Calculated properties

crystal	system	theory	remark	shortest Ge–Cl bond length [Å]	longest Ge–Cl bond length [Å]	adsorbate–substrate bond distance d(Ge–Ni) [Å]	height along the surface normal, measured from the adsorbate-free slab's topmost heavy atom [Å]
bare NiAl(110) surface	Ge atom (in Cl3Ge; bonded to 3 Cl, and to Ni of the surface) of reacted GeCl4 (split into Cl3Ge (on Al and Ni) and Cl (on Al and Ni)), adsorbed at an areal density of 1.08/nm²	r²SCAN+rVV10	other products may be lower	2.16	2.31	2.22	2.1